Computed values

## the gas-phase ion-pair formation e⁻ + ZrCp2Me2 → ZrCp2Me⁺ + CH3⁻ + e⁻
PBE0-D3(BJ)//ωB97X-D3(BJ) results
remark: not checked against measurements
thermochemical threshold Eth(0 K): 8.29 eV

## CH3C(CH)OH adsorbed on Si-terminated CoSi2(111)
optB88-vdW//rev-vdW-DF2 results
remark: the same calculation in rev-vdW-DF2 missed its lab check
E_form (ref. CH4(g), H2O(g), H2(g)): 2.65 eV